Calculations on the surface vacancy V_Si on Mo/Si-terminated MoSi2(103) (C11b structure) (bulk-truncated surface) with r2SCAN + transition-state theory with r2SCAN vibrations (remark: this method missed its lab check on pure metals' adatoms; may include the magnetism of the slab's underside; uses lower magnetic states in which it wasn't relaxed; this ideal face wouldn't be stable in equilibrium; may not be converged with the cell's size) yield a log10 of the surface diffusion coefficient for mass transport times layer thickness, δD_s in cm³/s, at 100 °C along [010] for the stoichiometric crystal of -41.0, a log10 of the surface diffusion coefficient for mass transport times layer thickness, δD_s in cm³/s, at 300 °C along [010] for the stoichiometric crystal of -30.3 and a log10 of the surface diffusion coefficient for mass transport times layer thickness, δD_s in cm³/s, at 400 °C along [010] for the stoichiometric crystal of -27.3.